Calculated properties

compound & space group & method & result \\
\hline
Li4PbSe2I2 & P4/mmm & PET-MAD-S 1.6 (machine-learned potential) & lowest optical phonon frequency at Γ (imaginary shown as negative) 24.46 cm^-1 \\
AuCu3-type YIn3 & Pm-3m & DFT (PBE) & bulk modulus B0 54 GPa \\